DFT results

At the HSE06 level, a boron-on-nitrogen antisite complexed with a silicon-on-boron substitution in h-boron nitride (at the measured lattice, charge 0, spin 1/2, about Cs symmetry, nucleus: N with 3 B at 1.43 to 1.46 Å, 2.73 Å from the atom with the most spin, mean of 2 alike) shows an isotropic part of the nitrogen-14 hyperfine tensor of -0.06 MHz, a ¹⁴N anisotropic hyperfine constant b (A∥ = a + 2b) of 0.82 MHz, a ¹⁴N quadrupole coupling constant e²qQ/h of 0.48 MHz, a η_Q of 0.57, a local spin population from Voronoi analysis of 0.015 electrons and a net p-electron spin within the atom's projector augmented-wave sphere of 0.010 electrons.
According to HSE06, a magnesium-on-aluminum substitution complexed with a titanium-on-aluminum substitution in wurtzite aluminum nitride (P6₃mc, hexagonal) (charge +1, spin 1/2, about Cs symmetry, nucleus: N with 3 Al at 1.91 Å and 1 Mg at 2.21 Å, with the most spin) has an isotropic part of the nitrogen-14 hyperfine tensor of 16.6 MHz, a ¹⁴N anisotropic hyperfine constant b (A∥ = a + 2b) of 31.0 MHz, a ¹⁴N quadrupole coupling constant e²qQ/h of 5.23 MHz, a η_Q of 0.00, a local spin population from Voronoi analysis of 0.656 electrons and a s contribution to the site's PAW-sphere spin magnetisation of 0.014 electrons.
At the HSE06 level, a gold interstitial in hexagonal gallium nitride (charge 0, spin 1/2, about C1 symmetry, nucleus: N with 4 Ga at 1.93 to 1.98 Å, 3.08 Å from the atom with the most spin) shows an isotropic part of the nitrogen-14 hyperfine tensor of 26.3 MHz, a ¹⁴N anisotropic hyperfine constant b (A∥ = a + 2b) of 2.45 MHz, a local spin population from Voronoi analysis of 0.056 electrons, a s contribution to the site's PAW-sphere spin magnetisation of 0.009 electrons and a net p-electron spin within the atom's projector augmented-wave sphere of 0.031 electrons.